| crystal | space group | case | method | remark | result |
|---|---|---|---|---|---|
| rhombohedral LuGa2AlSe6 | R3, rhombohedral | - | DFT-PBE | - | ΔHf -0.8 eV atom⁻¹ |
| monoclinic YScGaN3 | Cm, monoclinic | - | DFT-PBE | - | calculated electronic band gap 0.7 eV |
| monoclinic Ir2PtCuAl4 | Pm, monoclinic | -2% uniaxial deformation along [100] | DFT-PBE | - | lattice constant a 5.271 Å; lattice parameter b 2.896 Å; lattice parameter c 7.834 Å; mass per unit volume 10.89 g/cm³; nearest-neighbor distance averaged over all atoms 2.580 Å; shortest Cu nearest-neighbour distance 2.632 Å |
| PtAu2 | Cmcm | - | revTPSS | doubtful | density of states within about 0.2 eV of the Fermi energy 0.387 states/eV per atom |
| orthorhombic RuNbO4 | Cmmm, orthorhombic | - | SevenNet-0 (machine-learned potential) | - | bulk modulus 219 GPa |
| orthorhombic CrMnO4 | Cmmm, orthorhombic | under an applied pressure of 15 GPa | DFT-r2SCAN | - | density of states within about 0.2 eV of the Fermi energy 0.202 states/eV per atom; degree of spin polarisation around EF -97.41 %; largest local spin magnetic moment μ_spin 2.565 Bohr magnetons |
| orthorhombic Ca4Mg7Zn | Amm2, orthorhombic | (001) biaxial strain, ε = +1% | MACE-MPA-0 (machine-learned potential) | - | atomic volume 28 Å^3/atom |
| GaAlWO6 | P-421m | -0.5% biaxial strain in the (001) plane | DFT-PBE | - | lattice constant a 4.565 Å; lattice parameter c 8.880 Å; mass per unit volume 6.759 g/cm³; nearest-neighbor distance averaged over all atoms 1.918 Å; shortest Ga nearest-neighbour distance 1.968 Å; longest Ga bond length in the first coordination shell 2.033 Å |
| monoclinic NiPdGeSi | Pm, monoclinic | - | DFT (LDA) | - | atomic volume 13 Å^3/atom |
| monoclinic Sc3Al2N5 | C2/m, monoclinic | (100) biaxial strain, ε = +1.5% | DFT-r2SCAN | - | longest N bond length in the first coordination shell 2.316 Å; strain perpendicular to the (100) plane -0.662 % |
| rhombohedral Hg2STe | R3m, rhombohedral | lattice parameters set to Cd2STe values | MACE-MPA-0 (machine-learned potential) | - | bulk modulus 43 GPa |
| rhombohedral TaZrCN | R3m, rhombohedral | - | WC | - | density of states within about 0.2 eV of the Fermi energy 0.297 states/eV per atom; mean Fermi speed 7.610 10⁵ m/s |